Relaxed structures from a DFT study of an O vacancy near the interface of orthorhombic Hf0.5Zr0.5O2(100) on amorphous Al2O3

They can include metastable forms and reference structures, such as a clean host or a free molecule. Learned potentials proposed many of the starting structures, and made any amorphous part.

A periodic cell (Al54Hf25O180Zr25, charge +2), relaxed in r2SCAN:
284
Lattice="11.3069 0 0 0.0483 11.343 0 0 0 24.4208" pbc="T T T"
O 7.067 3.808 0.005
O 6.258 1.466 0.128
O 1.356 3.478 0.109
O 3.49 8.256 0.069
O 7.928 8.679 0.078
O 4.67 4.474 0.213
O 5.883 7.354 0.195
O 2.144 10.98 0.3
O 10.338 10.068 0.369
O 9.027 2.124 0.468
O 10.94 6.449 0.47
Zr 4.199 6.438 0.97
Zr 6.527 11.024 1.022
Zr 1.946 1.758 1.099
Zr 8.832 4.252 1.096
Zr 11.079 8.268 1.309
Hf 1.063 5.11 1.391
Hf 5.605 2.977 1.485
Hf 3.303 9.697 1.493
Hf 9.983 0.617 1.557
Hf 7.53 7.326 1.577
O 3.842 1.748 1.733
O 8.296 10.911 1.92
O 10.631 4.029 2.016
O 1.572 8.64 2.014
O 5.96 6.043 2.154
O 5.091 10.274 2.345
O 0.519 1.112 2.461
O 7.377 3.394 2.543
O 2.819 5.67 2.479
O 9.469 7.957 2.493
O 6.128 1.195 2.715
O 1.655 3.423 2.705
O 8.402 5.713 2.694
O 3.917 8.011 2.706
O 10.627 10.286 2.878
O 0.372 6.484 2.998
O 7.084 8.624 3.08
O 2.683 10.895 3.117
O 9.455 1.737 3.203
O 4.904 3.871 3.198
Zr 4.373 0.652 3.736
Zr 11.173 2.899 3.767
Zr 6.617 5.116 3.844
Zr 2.156 7.431 3.78
Zr 8.89 9.694 3.784
Hf 7.615 1.843 4.102
Hf 3.098 4.101 4.09
Hf 9.893 6.373 4.087
Hf 5.351 8.634 4.142
Hf 0.866 10.897 4.12
O 3.176 2.024 4.571
O 10.024 4.34 4.615
O 0.975 8.851 4.63
O 7.751 11.13 4.617
O 5.466 6.61 4.654
O 0.174 1.286 5.111
O 2.429 5.838 5.093
O 9.228 8.099 5.109
O 4.722 10.392 5.086
O 6.963 3.534 5.172
O 8.123 5.839 5.338
O 5.828 1.306 5.37
O 1.34 3.566 5.367
O 3.588 8.126 5.375
O 10.39 10.365 5.434
O 8.877 2.027 5.82
O 4.362 4.29 5.807
O 11.157 6.561 5.771
O 6.647 8.847 5.797
O 2.127 11.088 5.831
Zr 1.968 1.804 6.414
Zr 8.763 4.091 6.425
Zr 4.249 6.357 6.425
Zr 11.034 8.625 6.43
Zr 6.526 10.914 6.418
Hf 10.005 0.617 6.745
Hf 0.983 5.143 6.73
Hf 7.793 7.419 6.735
Hf 5.51 2.88 6.756
Hf 3.279 9.697 6.767
O 6.108 6.244 7.225
O 3.804 1.715 7.278
O 10.607 3.978 7.273
O 1.565 8.583 7.287
O 8.337 10.824 7.304
O 0.485 1.11 7.726
O 2.754 5.665 7.696
O 7.286 3.411 7.758
O 9.554 7.947 7.769
O 5.072 10.205 7.791
O 6.162 1.159 8.047
O 1.634 3.398 8.046
O 8.477 5.676 7.978
O 3.927 7.955 8.006
O 10.669 10.207 8.038
O 0.395 6.293 8.433
O 7.182 8.507 8.446
O 9.421 1.764 8.48
O 4.911 3.986 8.476
O 2.708 10.799 8.503
Zr 6.652 5.159 9.031
Zr 2.148 7.382 9.032
Zr 4.41 0.578 9.079
Zr 11.13 2.866 9.07
Zr 8.861 9.715 9.114
Hf 0.847 10.815 9.317
Hf 7.633 1.848 9.444
Hf 3.123 3.998 9.387
Hf 9.913 6.388 9.376
Hf 5.412 8.578 9.432
O 5.396 6.537 9.824
O 3.202 1.963 9.936
O 0.948 8.806 9.915
O 10.074 4.36 9.984
O 7.724 11.175 9.98
O 2.466 5.729 10.245
O 0.217 1.194 10.299
O 7.025 3.586 10.359
O 9.324 8.113 10.424
O 4.759 10.332 10.518
O 8.082 5.894 10.552
O 10.319 10.441 10.644
O 1.322 3.482 10.736
O 3.549 8.062 10.678
O 5.752 1.346 10.753
O 6.817 8.906 11.005
O 8.901 2.014 11.173
O 4.379 4.23 11.22
O 11.146 6.598 11.181
O 2.123 10.914 11.201
Zr 1.878 1.55 11.56
Zr 8.625 4.168 11.687
Zr 4.125 6.276 11.662
Zr 11.078 8.758 11.672
Zr 6.526 10.871 11.753
Hf 0.817 5.048 11.923
Hf 7.901 7.431 11.984
Hf 3.41 9.541 12.139
Hf 9.999 0.607 12.208
Hf 5.345 2.749 12.243
O 5.922 6.861 12.348
O 10.454 4.116 12.663
O 8.453 10.678 12.735
O 3.435 1.986 12.767
O 2.377 5.93 12.751
O 1.53 8.539 12.797
O 0.376 1.637 12.953
O 7.103 3.399 12.991
O 8.322 5.721 13.113
O 9.691 8.084 13.139
O 11.138 10.361 13.12
O 5.218 9.821 13.19
O 6.157 0.947 13.283
O 3.834 7.722 13.463
O 7.393 8.28 13.847
O 9.393 1.967 13.936
O 1.366 3.88 13.905
Al 5.642 7.797 13.929
O 2.888 10.454 13.926
Al 10.947 2.974 13.961
O 4.437 3.829 14.131
Al 2.127 7.162 14.071
Al 8.667 9.524 14.129
Al 2.909 2.94 14.178
Al 1.216 9.919 14.203
Al 7.868 2.705 14.414
O 0.326 6.37 14.476
Al 7.684 5.75 14.764
O 5.934 6.099 14.796
Al 10.191 7.361 14.758
Al 6.395 0.37 14.927
Al 4.223 9.953 15.047
Al 4.508 5.17 15.245
O 1.594 8.431 15.295
O 7.789 10.597 15.312
O 8.071 4.147 15.42
Al 0.967 4.954 15.416
O 2.779 5.809 15.387
O 10.04 9.071 15.398
O 2.395 2.138 15.548
O 5.296 8.549 15.528
O 6.926 1.868 15.623
O 10.803 3.859 15.589
O 0.79 10.995 15.632
O 8.921 6.611 15.737
O 5.069 11.309 15.879
Al 1.696 0.924 16.469
Al 9.356 3.984 16.635
O 3.257 9.911 16.57
Al 11.004 9.999 16.573
O 4.471 4.893 17.006
Al 6.134 8.161 17.043
Al 2.195 8.639 16.963
Al 8.189 10.338 17.02
O 1.165 5.217 17.232
Al 7.259 2.007 17.341
O 9.023 2.34 17.275
O 6.637 6.47 17.411
O 7.871 8.649 17.35
O 9.813 10.944 17.447
Al 2.92 5.671 17.47
Al 4.334 10.957 17.557
O 0.489 1.479 17.667
Al 8.531 6.867 17.69
O 2.802 0.658 17.84
O 3.072 7.389 17.792
O 0.692 9.186 17.787
O 7.264 0.282 17.879
O 8.975 5.047 17.966
Al 10.143 1.253 18.106
Al 5.919 4.953 18.055
O 5.388 9.374 18.063
O 6.42 3.26 18.159
O 10.323 7.137 18.192
Al 0.184 5.833 18.586
O 5.005 0.161 19.128
Al 1.618 1.155 19.105
Al 11.283 8.331 19.219
O 3.091 5.396 19.305
O 1.148 7.004 19.502
O 8 6.733 19.616
Al 6.903 11.319 19.624
O 10.147 2.023 19.734
O 1.614 2.897 19.709
Al 4.923 9.26 19.747
O 10.793 4.723 19.773
O 5.91 5.069 19.835
Al 3.001 7.281 19.764
O 3.127 9.241 19.768
Al 8.968 5.099 19.903
O 0.486 11.227 19.864
O 4.893 7.527 20.107
O 9.754 8.898 20.068
O 8.674 0.041 20.192
O 4.41 2.888 20.209
Al 3.006 3.918 20.196
O 6.781 1.578 20.321
Al 6.285 3.34 20.3
O 8.134 3.63 20.331
Al 4.352 1.151 20.427
Al 11.309 3.171 20.369
O 2.677 0.625 20.468
Al 8.561 1.882 20.631
Al 1.983 10.315 20.618
Al 10.262 10.577 20.631
Al 6.278 6.594 20.696
O 6.192 10.054 20.782
O 0.722 9.019 20.884
Al 8.8 7.658 20.998
O 9.213 5.959 21.554
O 7.224 7.926 21.742
O 2.77 7.274 21.835
O 2.481 4.326 21.909
O 4.821 0.589 22.033
O 0.188 2.752 22.091
O 6.212 3.158 22.211
Al 0.089 8.092 22.218
O 2.683 10.196 22.317
O 8.796 1.969 22.393
O 6.073 5.933 22.417
O 0.307 6.341 22.414
O 10.428 10.658 22.406
Al 6.046 10.681 22.453
Al 1.995 5.894 22.605
O 9.688 8.184 22.645
Al 1.762 3.007 22.865
Al 2.649 8.581 23.02
Al 3.522 0.142 23.195
Al 9.967 5.903 23.207
Al 5.837 4.47 23.276
Al 7.077 7.196 23.331
O 7.571 10.843 23.311
O 2.733 1.695 23.425
Al 7.357 2.305 23.387
Al 10.213 2.423 23.402
Al 9.028 9.722 23.473
O 0.92 8.833 23.613
O 9.964 4.187 23.746
Al 0.416 10.7 23.727
O 4.922 10.489 24.01
O 11.283 1.097 24.252
O 2.344 5.917 24.336
O 8.355 6.149 24.302

A periodic cell (Al54Hf25O180Zr25), relaxed in r2SCAN:
284
Lattice="11.3069 0 0 0.0483 11.343 0 0 0 24.4208" pbc="T T T"
O 7.116 3.959 0.019
O 6.208 1.59 0.082
O 3.701 8.189 0.069
O 7.476 8.73 0.138
O 4.508 10.762 0.066
O 1.394 3.419 0.156
O 4.695 4.481 0.217
O 8.63 6.13 0.16
O 10.057 10.095 0.381
O 9.006 2.183 0.511
O 11.133 6.466 0.506
O 1.84 10.995 0.487
Zr 6.436 11.083 0.933
Zr 4.146 6.389 1.05
Zr 1.913 1.654 1.123
Zr 8.866 4.254 1.143
Zr 11.102 8.334 1.234
Hf 1.077 5.078 1.408
Hf 3.264 9.721 1.429
Hf 5.545 3.036 1.45
Hf 7.548 7.216 1.5
Hf 9.877 0.625 1.551
O 3.791 1.816 1.783
O 1.569 8.586 2.041
O 8.173 10.958 1.975
O 10.655 4.05 2.07
O 5.934 6.164 2.229
O 9.441 7.922 2.413
O 0.423 1.133 2.488
O 2.798 5.637 2.521
O 5.094 10.205 2.451
O 7.312 3.406 2.55
O 6.065 1.213 2.698
O 3.876 7.993 2.718
O 1.636 3.396 2.774
O 8.372 5.669 2.793
O 10.592 10.259 2.85
O 0.378 6.413 3.093
O 7.102 8.538 3.111
O 2.651 10.926 3.103
O 9.401 1.761 3.224
O 4.878 3.932 3.21
Zr 4.351 0.632 3.713
Zr 8.814 9.657 3.708
Zr 11.155 2.893 3.779
Zr 2.124 7.429 3.782
Zr 6.595 5.125 3.864
Hf 7.559 1.837 4.071
Hf 3.076 4.083 4.107
Hf 9.886 6.367 4.07
Hf 5.333 8.651 4.082
Hf 0.817 10.896 4.092
O 3.174 2.014 4.614
O 0.949 8.858 4.635
O 7.72 11.113 4.625
O 10.009 4.337 4.66
O 5.443 6.612 4.694
O 0.154 1.276 5.128
O 2.416 5.822 5.125
O 9.22 8.093 5.089
O 4.693 10.387 5.115
O 6.942 3.526 5.186
O 5.804 1.3 5.37
O 1.316 3.549 5.406
O 8.097 5.83 5.382
O 3.559 8.126 5.377
O 10.368 10.369 5.426
O 8.844 2.016 5.832
O 4.35 4.284 5.838
O 11.133 6.562 5.811
O 6.625 8.845 5.806
O 2.095 11.076 5.831
Zr 1.956 1.784 6.407
Zr 8.753 4.081 6.417
Zr 4.232 6.362 6.409
Zr 11.013 8.629 6.401
Zr 6.513 10.9 6.391
Hf 9.985 0.611 6.723
Hf 5.502 2.87 6.746
Hf 0.969 5.142 6.725
Hf 7.77 7.418 6.713
Hf 3.267 9.693 6.741
O 3.793 1.705 7.295
O 10.59 3.977 7.301
O 6.088 6.248 7.25
O 1.545 8.574 7.29
O 8.324 10.812 7.309
O 0.461 1.103 7.74
O 2.738 5.653 7.717
O 7.268 3.405 7.773
O 9.53 7.946 7.765
O 5.056 10.195 7.802
O 6.156 1.148 8.04
O 8.46 5.667 7.995
O 3.91 7.95 8.004
O 10.657 10.197 8.033
O 1.62 3.382 8.057
O 9.406 1.758 8.49
O 4.902 3.971 8.493
O 0.382 6.283 8.455
O 7.17 8.502 8.459
O 2.691 10.799 8.501
Zr 6.63 5.158 9.022
Zr 2.129 7.381 9.015
Zr 4.396 0.577 9.053
Zr 11.115 2.86 9.06
Zr 8.85 9.71 9.087
Hf 0.83 10.817 9.301
Hf 7.611 1.854 9.425
Hf 3.103 4.004 9.37
Hf 9.891 6.39 9.357
Hf 5.391 8.577 9.41
O 5.372 6.535 9.829
O 3.194 1.963 9.939
O 0.935 8.806 9.915
O 10.067 4.363 10
O 7.716 11.174 9.974
O 0.195 1.185 10.317
O 2.445 5.726 10.252
O 7.01 3.583 10.371
O 9.309 8.111 10.423
O 4.746 10.327 10.518
O 8.065 5.889 10.556
O 10.307 10.436 10.638
O 5.739 1.347 10.722
O 1.31 3.475 10.732
O 3.526 8.061 10.672
O 6.796 8.895 11.011
O 8.89 2.018 11.175
O 4.362 4.23 11.226
O 11.127 6.605 11.19
O 2.111 10.909 11.197
Zr 1.883 1.55 11.545
Zr 4.107 6.274 11.649
Zr 8.628 4.167 11.671
Zr 11.07 8.758 11.658
Zr 6.523 10.866 11.712
Hf 0.807 5.052 11.902
Hf 7.891 7.424 11.972
Hf 3.397 9.54 12.121
Hf 10.013 0.615 12.181
Hf 5.344 2.743 12.219
O 5.915 6.845 12.344
O 10.457 4.119 12.669
O 2.356 5.928 12.746
O 8.449 10.684 12.718
O 3.432 1.973 12.77
O 1.513 8.537 12.799
O 0.389 1.638 12.95
O 7.098 3.401 12.987
O 8.33 5.719 13.117
O 9.685 8.091 13.142
O 11.123 10.362 13.123
O 6.123 0.927 13.225
O 5.209 9.8 13.193
O 3.821 7.709 13.443
O 7.393 8.268 13.842
O 9.421 1.975 13.924
O 1.37 3.873 13.922
Al 5.633 7.81 13.895
O 2.871 10.455 13.905
Al 10.966 2.977 13.962
O 4.418 3.817 14.127
Al 2.112 7.168 14.06
Al 8.68 9.518 14.095
Al 2.901 2.908 14.191
Al 1.203 9.927 14.206
Al 7.912 2.734 14.384
O 0.317 6.375 14.476
Al 7.688 5.753 14.762
O 5.936 6.095 14.796
Al 10.188 7.365 14.752
Al 6.404 0.344 14.856
Al 4.215 9.96 15.014
Al 4.482 5.184 15.199
O 1.586 8.435 15.299
O 7.783 10.564 15.281
O 8.088 4.151 15.436
Al 0.967 4.964 15.412
O 2.762 5.824 15.364
O 10.041 9.064 15.413
O 6.987 1.827 15.524
O 5.271 8.534 15.493
O 2.366 2.107 15.561
O 10.804 3.872 15.6
O 0.775 10.99 15.647
O 8.929 6.612 15.747
O 5.061 11.338 15.811
Al 1.666 0.912 16.517
O 3.235 9.95 16.534
Al 11.015 9.978 16.601
Al 9.37 3.997 16.672
O 4.453 4.887 16.949
Al 6.125 8.151 16.996
Al 2.211 8.65 16.962
Al 8.206 10.314 16.98
Al 7.319 1.991 17.221
O 1.166 5.234 17.23
O 9.071 2.335 17.286
O 7.863 8.634 17.338
O 6.652 6.463 17.424
Al 2.926 5.665 17.469
O 9.813 10.916 17.458
Al 4.34 11.014 17.496
Al 8.56 6.89 17.682
O 7.291 0.297 17.784
O 0.476 1.408 17.752
O 3.096 7.386 17.766
O 0.715 9.18 17.822
O 2.794 0.651 17.87
Al 5.941 4.865 17.911
O 5.36 9.438 17.906
O 6.434 3.216 17.954
O 8.973 5.084 18.002
Al 10.12 1.218 18.198
O 10.331 7.156 18.268
Al 0.22 5.858 18.608
O 5.044 0.26 19.039
Al 1.639 1.09 19.187
O 3.106 5.352 19.292
Al 0.038 8.346 19.319
Al 6.89 0.089 19.506
O 1.216 7.009 19.499
Al 4.978 9.257 19.583
O 5.844 4.966 19.673
O 7.974 6.82 19.731
O 10.172 2.099 19.776
O 1.659 2.848 19.755
O 10.84 4.735 19.78
Al 3.061 7.25 19.758
O 3.2 9.216 19.794
O 4.989 7.515 19.851
Al 9.029 5.141 19.966
O 0.518 11.194 19.977
O 8.733 0.157 20.068
Al 3.038 3.892 20.242
O 9.817 8.908 20.15
O 4.43 2.836 20.306
O 8.107 3.698 20.313
Al 6.292 6.486 20.338
O 6.781 1.631 20.372
Al 0.061 3.195 20.413
Al 6.255 3.385 20.431
O 6.389 9.992 20.39
O 2.748 0.549 20.533
Al 4.431 1.084 20.461
Al 8.575 1.967 20.647
Al 10.237 10.603 20.666
Al 2.066 10.232 20.756
O 0.821 8.954 20.98
Al 8.89 7.703 21.163
O 9.306 5.993 21.58
O 3.097 7.186 21.786
O 2.507 4.319 21.933
O 4.995 0.3 21.98
O 0.199 2.761 22.122
O 6.356 6.289 22.078
O 7.688 8.696 22.061
Al 6.263 10.25 22.145
O 6.195 3.539 22.254
O 8.716 2.074 22.415
O 0.479 6.379 22.439
Al 0.275 8.133 22.421
O 2.862 10.046 22.398
O 10.282 10.59 22.416
Al 2.151 5.944 22.636
Al 3.834 8.56 22.74
Al 1.782 2.998 22.905
O 9.852 8.012 22.884
Al 3.62 0.136 23.11
Al 6.506 7.823 23.125
Al 7.238 2.502 23.348
Al 10.062 6.007 23.296
O 2.724 1.612 23.37
Al 10.173 2.473 23.428
Al 6.041 4.988 23.393
Al 8.83 9.599 23.413
O 7.422 10.878 23.368
O 10.042 4.232 23.776
O 0.794 8.963 23.845
Al 0.229 10.694 23.82
O 11.152 1.106 24.235
O 5.942 6.673 24.348
O 2.423 5.86 24.371

A periodic cell (Al54Hf25O180Zr25, charge +1, net moment 1 μB), relaxed in r2SCAN:
284
Lattice="11.3069 0 0 0.0483 11.343 0 0 0 24.4208" pbc="T T T"
O 3.513 8.208 0.029
O 4.546 10.673 0.037
O 6.216 1.482 0.113
O 1.426 3.429 0.131
O 7.999 8.614 0.147
O 4.708 4.516 0.156
O 5.905 7.318 0.179
O 8.953 2.128 0.435
O 10.203 10.169 0.422
O 10.955 6.433 0.489
O 1.874 10.991 0.494
Zr 4.189 6.447 0.996
Zr 6.425 11.05 1.019
Zr 1.918 1.678 1.119
Zr 8.825 4.255 1.085
Zr 11.092 8.314 1.248
Hf 1.067 5.08 1.399
Hf 3.27 9.722 1.434
Hf 5.569 3.004 1.469
Hf 9.917 0.646 1.565
Hf 7.553 7.309 1.625
O 3.806 1.801 1.772
O 10.618 3.98 1.993
O 1.556 8.581 2.031
O 8.207 10.946 1.954
O 5.963 6.03 2.156
O 0.458 1.142 2.502
O 7.34 3.397 2.53
O 2.821 5.651 2.496
O 9.48 7.946 2.513
O 5.092 10.228 2.474
O 6.076 1.211 2.707
O 1.623 3.432 2.748
O 8.407 5.689 2.712
O 3.897 8.001 2.686
O 10.596 10.303 2.879
O 0.376 6.396 3.047
O 7.083 8.583 3.125
O 2.661 10.91 3.121
O 9.406 1.758 3.222
O 4.885 3.882 3.205
Zr 4.341 0.652 3.737
Zr 11.151 2.903 3.773
Zr 2.132 7.426 3.763
Zr 8.864 9.694 3.767
Zr 6.592 5.119 3.85
Hf 7.573 1.84 4.091
Hf 3.075 4.102 4.093
Hf 9.891 6.385 4.084
Hf 5.305 8.673 4.118
Hf 0.837 10.905 4.111
O 3.149 2.025 4.598
O 9.999 4.344 4.626
O 5.435 6.613 4.646
O 0.941 8.85 4.626
O 7.717 11.127 4.629
O 0.147 1.291 5.13
O 2.414 5.835 5.11
O 9.207 8.108 5.123
O 4.681 10.407 5.134
O 6.945 3.531 5.173
O 8.1 5.844 5.345
O 5.801 1.309 5.374
O 1.317 3.566 5.39
O 3.56 8.136 5.362
O 10.363 10.374 5.434
O 8.845 2.025 5.831
O 4.351 4.293 5.818
O 11.133 6.565 5.795
O 6.608 8.85 5.809
O 2.088 11.085 5.843
Zr 1.948 1.803 6.415
Zr 8.749 4.094 6.414
Zr 4.234 6.366 6.404
Zr 11.017 8.634 6.417
Zr 6.506 10.912 6.414
Hf 9.986 0.623 6.738
Hf 0.971 5.148 6.727
Hf 7.773 7.427 6.721
Hf 5.495 2.881 6.752
Hf 3.264 9.702 6.759
O 6.09 6.244 7.226
O 3.787 1.716 7.29
O 10.588 3.98 7.285
O 1.549 8.577 7.286
O 8.321 10.821 7.309
O 0.463 1.114 7.743
O 2.743 5.663 7.702
O 7.269 3.414 7.762
O 9.537 7.95 7.773
O 5.057 10.204 7.811
O 6.148 1.16 8.046
O 8.461 5.678 7.981
O 3.914 7.957 7.995
O 10.657 10.207 8.035
O 1.617 3.398 8.055
O 0.383 6.288 8.447
O 9.404 1.765 8.49
O 4.899 3.979 8.487
O 7.169 8.505 8.452
O 2.691 10.803 8.505
Zr 6.634 5.162 9.022
Zr 2.134 7.383 9.019
Zr 4.394 0.583 9.069
Zr 11.113 2.869 9.067
Zr 8.849 9.715 9.099
Hf 0.828 10.823 9.312
Hf 7.612 1.855 9.435
Hf 3.105 4.003 9.38
Hf 9.894 6.393 9.364
Hf 5.394 8.581 9.417
O 5.376 6.537 9.821
O 3.185 1.966 9.941
O 0.936 8.809 9.913
O 10.062 4.364 9.996
O 7.709 11.177 9.975
O 2.451 5.73 10.247
O 0.192 1.196 10.318
O 7.011 3.59 10.366
O 9.31 8.114 10.425
O 4.743 10.333 10.518
O 8.067 5.892 10.553
O 10.307 10.441 10.637
O 5.735 1.351 10.743
O 1.307 3.482 10.739
O 3.53 8.063 10.667
O 6.797 8.9 11.007
O 8.884 2.02 11.18
O 4.363 4.229 11.228
O 11.128 6.602 11.187
O 2.105 10.916 11.198
Zr 1.873 1.555 11.558
Zr 8.619 4.168 11.68
Zr 4.106 6.274 11.65
Zr 11.069 8.759 11.66
Zr 6.517 10.87 11.733
Hf 0.799 5.05 11.918
Hf 7.89 7.427 11.973
Hf 3.394 9.542 12.12
Hf 10.002 0.615 12.189
Hf 5.337 2.748 12.24
O 5.915 6.843 12.34
O 10.448 4.115 12.675
O 8.448 10.68 12.708
O 3.426 1.98 12.775
O 2.36 5.919 12.752
O 1.512 8.534 12.796
O 0.376 1.638 12.957
O 7.094 3.407 12.999
O 8.325 5.722 13.12
O 9.683 8.088 13.139
O 11.121 10.36 13.121
O 5.201 9.809 13.179
O 6.138 0.939 13.257
O 3.82 7.708 13.439
O 7.387 8.276 13.836
O 9.4 1.972 13.94
O 1.361 3.871 13.93
Al 5.631 7.8 13.895
O 2.871 10.453 13.903
Al 10.95 2.973 13.974
O 4.422 3.816 14.143
Al 2.114 7.162 14.062
Al 8.675 9.521 14.092
Al 2.898 2.917 14.198
Al 1.204 9.922 14.201
Al 7.888 2.728 14.408
O 0.316 6.367 14.476
Al 7.687 5.747 14.769
O 5.935 6.096 14.799
Al 10.186 7.363 14.752
Al 6.4 0.368 14.896
Al 4.213 9.957 15.013
Al 4.496 5.174 15.23
O 1.581 8.426 15.295
O 7.789 10.587 15.268
Al 0.96 4.959 15.425
O 2.77 5.813 15.388
O 10.035 9.066 15.405
O 8.081 4.15 15.451
O 5.27 8.534 15.484
O 6.94 1.867 15.582
O 2.377 2.11 15.567
O 10.799 3.864 15.612
O 0.783 10.991 15.636
O 8.926 6.611 15.748
O 5.062 11.316 15.835
Al 1.686 0.902 16.511
O 3.221 9.942 16.529
Al 11.014 9.987 16.583
Al 9.365 3.987 16.681
O 4.468 4.892 16.989
Al 6.127 8.14 16.984
Al 2.201 8.641 16.959
Al 8.213 10.318 16.962
O 1.156 5.24 17.243
Al 7.287 2.013 17.288
O 9.046 2.335 17.315
O 7.858 8.639 17.323
O 6.652 6.461 17.421
O 9.815 10.929 17.433
Al 2.922 5.669 17.474
Al 4.338 10.963 17.511
O 0.493 1.412 17.737
Al 8.539 6.883 17.678
O 7.271 0.282 17.772
O 3.09 7.39 17.787
O 0.701 9.178 17.808
O 2.824 0.655 17.866
O 5.319 9.361 17.921
Al 5.924 4.923 18.016
O 8.971 5.076 18.008
O 6.432 3.245 18.109
Al 10.135 1.215 18.195
O 10.306 7.154 18.272
Al 0.204 5.863 18.618
O 5.045 0.118 19.092
Al 1.672 1.129 19.169
O 3.111 5.366 19.302
Al 11.309 8.354 19.287
Al 6.954 0.017 19.499
O 1.192 7.025 19.504
Al 4.989 9.269 19.615
O 1.673 2.881 19.736
O 7.937 6.783 19.732
O 10.201 2.118 19.759
O 10.826 4.763 19.817
O 5.86 5.016 19.796
Al 3.046 7.263 19.765
O 3.19 9.224 19.826
O 8.803 0.149 20.032
Al 8.999 5.143 19.96
O 4.973 7.53 20.015
O 0.55 11.232 19.952
O 9.765 8.952 20.1
Al 3.071 3.891 20.226
O 6.825 1.577 20.275
O 4.447 2.802 20.257
Al 6.29 3.319 20.311
O 8.127 3.68 20.343
Al 0.075 3.214 20.402
O 6.51 9.908 20.366
O 2.769 0.583 20.532
Al 4.476 1.043 20.469
Al 8.605 1.944 20.616
Al 6.287 6.529 20.593
Al 2.038 10.282 20.718
Al 10.3 10.611 20.672
O 0.758 9.005 20.942
Al 8.821 7.744 21.079
O 9.236 6.023 21.59
O 2.972 7.198 21.784
O 5.038 0.157 21.948
O 2.539 4.323 21.933
O 7.284 8.243 21.946
O 0.243 2.768 22.112
Al 6.325 10.039 22.119
O 6.215 3.162 22.204
O 6.252 5.98 22.336
O 8.798 1.968 22.377
O 0.399 6.384 22.436
Al 0.209 8.15 22.362
O 2.724 10.12 22.416
O 10.384 10.684 22.436
Al 2.079 5.927 22.639
O 9.753 8.179 22.684
Al 3.572 8.577 22.74
Al 1.833 2.978 22.889
Al 3.675 0.117 23.099
Al 5.909 4.524 23.247
Al 10.04 5.937 23.239
O 7.479 10.698 23.298
O 2.8 1.613 23.375
Al 7.366 2.286 23.405
Al 10.221 2.439 23.391
Al 7.165 7.219 23.389
Al 9.019 9.702 23.513
O 9.993 4.197 23.735
O 0.745 8.905 23.823
Al 0.356 10.714 23.826
O 11.225 1.153 24.267
O 8.386 6.122 24.327
O 7.081 3.817 24.403
O 2.371 5.875 24.371
